Calculated properties

HfO2 (Pca21), Sc on Hf's site next to interstitial H, charge 0, C1 symmetry, local vibrational mode: the 3rd highest of 3, a bend or wag of H across its bond to O | r2SCAN meta-GGA (remark: may lie within the host's longitudinal optical band) | KE(defect H)/KE(mode) 0.66 | mode kinetic energy fraction on O at 0.97 Å from the defect's H 0.07
zinc-blende AlAs (F-43m, no. 216), interstitial hydrogen atom paired with a vacancy on the arsenic sublattice (H<sub>i</sub>–V<sub>As</sub>), charge 0, C2v symmetry, local vibrational mode: the highest of 7, an asymmetric Al-H-Al stretch | r2SCAN meta-GGA (remark: the cell may be too small; may depend on the cell's size and k-points) | KE(defect H)/KE(mode) 0.99 | angular deviation from ⟨110⟩ of the motion of the hydrogen atom in the defect 0 degrees
C-type Y<sub>2</sub>O<sub>3</sub>, substitutional silicon impurity at the yttrium site paired with a substitutional fluorine impurity at the oxygen site (SiY–FO), charge -2, C1 symmetry, local vibrational mode: the 2nd highest of 2 found about its light atoms, mainly a stretch of O-Si | r2SCAN meta-GGA (remark: the structure may be metastable in r2SCAN; may lie within the host's longitudinal optical band) | mode kinetic energy fraction on O at 1.78 Å from the defect's Si 0.38 | fractional contribution of a nearby oxygen atom to the kinetic energy of the mode (greater of 2 such contributions) 0.13 | KE(defect Si)/KE(mode) 0.13 | fractional contribution of a nearby oxygen atom to the kinetic energy of the mode (lesser of 2 such contributions) 0.03
cubic BAs, interstitial hydrogen atom (H<sub>i</sub>), charge 0, C3v symmetry, local vibrational mode: the highest of 4, mainly a stretch of B-H | r2SCAN meta-GGA | KE(defect H)/KE(mode) 0.95 | mode KE fraction on one B (1.21 Å from defect H) 0.05 | angular deviation from ⟨111⟩ of the motion of the hydrogen atom in the defect 0 degrees
ZB GaAs, interstitial nitrogen atom (N<sub>i</sub>), charge -1, Cs symmetry, local vibrational mode: the highest of 3 | r2SCAN meta-GGA | KE(defect N)/KE(mode) 0.91 | mode kinetic energy fraction on As at 1.84 Å from the defect's N 0.04 | mode KE fraction on one Ga (1.85 Å from defect N) 0.04 | angular deviation from ⟨111⟩ of the motion of the nitrogen atom in the defect 8 degrees
rhombohedral perovskite LaAlO<sub>3</sub>, interstitial hydrogen atom paired with a substitutional magnesium impurity at the aluminum site (H<sub>i</sub>–Mg<sub>Al</sub>), charge 0, C1 symmetry, local vibrational mode: the 3rd highest of 4, a bend or wag of H across its bond to O | r2SCAN meta-GGA (remark: may depend on the cell's size and k-points) | KE(defect H)/KE(mode) 0.97 | angle of the mode eigenvector to the crystallographic c axis at the defect's hydrogen atom 45 degrees
wurtzite GaN, substitutional sulfur impurity at the nitrogen site paired with a substitutional beryllium impurity at the gallium site (SN–BeGa), charge 0, Cs symmetry, local vibrational mode: the 4th highest of 5, mostly of atoms other than the defect's Be, in a phonon gap | r2SCAN meta-GGA | mode kinetic energy fraction on S at 2.14 Å from the defect's Be 0.73 | fractional contribution of a nearby gallium atom to the kinetic energy of the mode (greater of 2 such contributions) 0.10 | fractional contribution of a nearby gallium atom to the kinetic energy of the mode (lesser of 2 such contributions) 0.10
4H-SiC, substitutional beryllium impurity at the silicon site (BeSi), 4H polytype, charge 0, C1 symmetry, local vibrational mode: the 2nd highest of 2, mostly of atoms other than the defect's Be, in a phonon gap | r2SCAN meta-GGA (remark: the ground state's spin is unsure) | mode KE fraction on one C (1.87 Å from defect Be) 0.31 | mode KE fraction on one C (1.96 Å from defect Be) 0.17 | KE(defect Be)/KE(mode) 0.08 | mode KE fraction on one C (2.09 Å from defect Be) 0.04